ordered Pb2SnTe1.5Se1.5 (C2/m) by WC (remark: doubtful: it includes the strain energy of another functional's geometry) → formation energy -0.5 eV atom⁻¹
Zr4FeCu3 (P4/mmm), (110) surface, 6.8 Å film by r²SCAN (remark: doubtful) → electron work function 3.9 eV
C2Sn5Pb (Pmm2) by r²SCAN (remark: doubtful: the cell and its end members may not have kept one structure) → E_mix (ref. CPb3 and CSn3, both Pmmn) 26.81 meV/atom
Ti6Pb2O (titanium lead oxide) (P-3m1), (10-10)-oriented surface, 10.3 Å film by GGA-PBEsol → calculated energy band gap 0.0 eV